Computed values

Within r²SCAN+rVV10, the surface formed by adsorbing HCl on bare InP(110) at an areal density of 0.7 nm⁻² (1.47 nm^2 surface supercell) (remark: from a provisional projection) is found to have a mean ICOHP of the intact back bonds to P before the modification (surface In bonded to 1 Cl of the added atoms) of -4.89 eV and a mean ICOHP of the intact back bonds to P after the modification (surface In bonded to 1 Cl of the added atoms) of -4.31 eV.